Simulation summary

r2SCAN run on amorphous InGaZnO4 (cooled at 3 K/ps), O atom (bonded to 2 In and 2 Zn; 3.77 Å from the defect) at interstitial H (charge -1; as a hydroxyl; nearest metals Ga at 2.2 Å, In at 2.5 Å, Zn at 2.6 Å, Ga at 2.7 Å and Ga at 2.8 Å) (remark: not checked against measurements; a learned potential made the glass; it may ionize in a larger cell; metals trap two of the electrons, and in HSE06 such forms are almost never as stable as charge +1; includes a lasting rearrangement of the glass; without the cell's charged background, about 0.2 eV higher per unit of positive charge; with the core hole its sign may differ) finished: O 1s binding energy shift in the initial-state approximation, relative to the O mean in the pristine film = -0.32 eV, O 1s binding energy shift in the initial-state approximation, relative to the same atom without the defect = -0.30 eV